[r²SCAN on HSE06 geometries] elemental silicon, (Zn_Si–Ge_Si) defect complex, charge 0, spin 1, about Cs symmetry, nucleus: Si with 4 Si at 2.36 to 2.37 Å, 6.68 Å from the atom with the most spin, mean of 2 alike (remark: the ground state is unsure): Voronoi atomic spin population ρ = 0.030 electrons
[PBEsol on HSE06 geometries] 4H-carborundum, (Vac_Si–Vac_C) defect complex, 4H polytype, charge -1, spin 1/2, on the quasi-cubic site of C and the quasi-cubic site of Si, about Cs symmetry, nucleus: Si with 4 C at 1.82 to 1.90 Å, 1.82 Å from the atom with the most spin, mean of 2 alike (remark: a mean over unlike nuclei or directions): Voronoi atomic spin population ρ = 0.010 electrons
[PBEsol on HSE06 geometries] zinc-blende SiGe (space group F-43m), vacancy of Ge, an ordered alloy, charge -3, spin 1/2, about C2v symmetry, nucleus: Ge with 4 Si at 2.41 to 2.46 Å, 4.35 Å from the atom with the most spin, mean of 4 alike (remark: a lower, rearranged state exists; the state is in doubt): Voronoi atomic spin population ρ = 0.012 electrons
[r²SCAN on HSE06 geometries] alpha-quartz SiO2 (space group P3221), P on Si's site, charge 0, spin 1/2, about C2 symmetry, nucleus: Si with 4 O at 1.61 Å, 4.63 Å from the atom with the most spin (remark: this charge is never the stable one): Voronoi atomic spin population ρ = 0.000 electrons
[r²SCAN on HSE06 geometries] monoclinic hafnium(IV) oxide, F_O center, charge 0, spin 1/2, on the O site with 3 Hf at a mean 2.08 Å, about C1 symmetry, nucleus: Hf with 6 O at 2.07 to 2.27 Å and 1 F at 2.21 Å, with the most spin: Voronoi atomic spin population ρ = 0.262 electrons
[HSE06] β-trisilicon tetranitride (space group P6_3/m, hexagonal), Au_i center, charge 0, spin 1/2, about C3h symmetry, nucleus: Si with 4 N at 1.73 to 1.77 Å, 2.7 Å from the atom with the most spin, mean of 3 alike: Voronoi atomic spin population ρ = 0.012 electrons, integrated d spin density inside the atomic PAW sphere = 0.002 electrons
[PBEsol on HSE06 geometries] zircon-type hafnium(IV) silicate, Vac_Hf center, charge -1, spin 1/2, about C1 symmetry, nucleus: Hf with 8 O at 2.09 to 2.28 Å, 4.23 Å from the atom with the most spin (remark: this charge is never the stable one): Voronoi atomic spin population ρ = 0.000 electrons
[HSE06] hexagonal La2O3 (space group P-3m1), interstitial O, charge -1, spin 1/2, about C2h symmetry, nucleus: La with 8 O at 2.35 to 2.85 Å, 2.65 Å from the atom with the most spin, mean of 4 alike (remark: this charge is never the stable one): Voronoi atomic spin population ρ = -0.005 electrons, integrated d spin density inside the atomic PAW sphere = -0.003 electrons, f component of the site's PAW-sphere spin magnetisation = -0.001 electrons
[PBEsol on HSE06 geometries] cubic Y2O3 (space group Ia-3), F on O's site, charge 0, spin 1/2, about C1 symmetry, nucleus: Y with 5 O at 2.21 to 2.37 Å and 1 F at 2.60 Å, with the most spin (remark: this charge is never the stable one): Voronoi atomic spin population ρ = 0.208 electrons
[PBEsol on HSE06 geometries] ordered Hf0.5Zr0.5O2 (space group Pc, monoclinic), Si_Hf center, polar orthorhombic phase, Hf and Zr in alternate (001) planes, charge +1, spin 1/2, about C1 symmetry, nucleus: Hf with 7 O at 2.08 to 2.22 Å, 3.49 Å from the atom with the most spin: Voronoi atomic spin population ρ = -0.001 electrons
[HSE06] sinoite (disilicon dinitride oxide), (Vac_N–F_O) defect complex, charge -1, spin 1/2, about C1 symmetry, nucleus: Si with 1 F at 1.68 Å, 2 N at 1.82 Å and 1 Si at 2.51 Å, with the most spin: Voronoi atomic spin population ρ = 0.294 electrons, atomic s spin population ρs (PAW sphere) = 0.029 electrons, integrated p spin density inside the atomic PAW sphere = 0.067 electrons, integrated d spin density inside the atomic PAW sphere = 0.023 electrons
[r²SCAN on HSE06 geometries] indium gallium zinc oxide (space group P2/m, monoclinic), (Sn_Ga–N_O) defect complex, Ga and Zn ordered in rows, charge +1, spin 1/2, on the O site with 2 Ga and 2 Zn at a mean 2.03 Å, about C1 symmetry, nucleus: Sn with 4 O at 1.96 to 2.14 Å and 1 N at 2.03 Å, part of the defect, 2.03 Å from the atom with the most spin: Voronoi atomic spin population ρ = -0.008 electrons
[HSE06] zinc-blende GaP (space group F-43m), vacancy of Ga next to a vacancy of P, charge +2, spin 1, about Cs symmetry, nucleus: P with 4 Ga at 2.36 to 2.37 Å, 3.89 Å from the atom with the most spin, mean of 2 alike: Voronoi atomic spin population ρ = 0.039 electrons, atomic s spin population ρs (PAW sphere) = 0.002 electrons, integrated p spin density inside the atomic PAW sphere = 0.023 electrons